Calculated properties

r²SCAN molecular dynamics gives the recoil ejection of SiHCl from the surface of bare p(2×2) buckled-dimer (100) surface of silicon modified by adding 5.1 HCl per square nanometer (kick along the outward normal to the group SiHCl as a whole, which has 2 Si-Si bonds to the surface and whose Si lies 1.93 Å below the highest atom, 1.18 nm² cell at 0 K, one trajectory after a recoil of 6.046 eV) a normal kinetic energy of SiHCl at 13.68 fs of 5.06 eV, a normal kinetic energy of SiHCl at 26.87 fs of 3.48 eV, a normal kinetic energy of SiHCl at 44.47 fs of 1.76 eV, a normal kinetic energy of SiHCl at 75.27 fs of 0.39 eV, a normal kinetic energy of SiHCl at 138.68 fs of 0.16 eV and a normal kinetic energy of SiHCl at 217.17 fs of 0.15 eV.